DFT results

| Crystal | System | Theory | Remark | Energy change for the same dissociation from isolated reactants to the lowest-energy product found, in any bonding arrangement [eV] |
|---|---|---|---|---|
| fluorinated wurtzite ZnO(101̄0) at an F density of 11.9 per square nanometre | etch step HBr(g) → Br (on 2 Zn) + H (on 1 O), with the surface's O-Zn formed, and F-Zn and O-Zn parted (HBr splitting its H-Br bond, starting over Zn and O), 1.34 nm² cell | HSE06-D3(BJ)//r2SCAN+rVV10 | not checked against measurements; other bonds change too; the surface is metastable, as it has a lower form | -1.58 |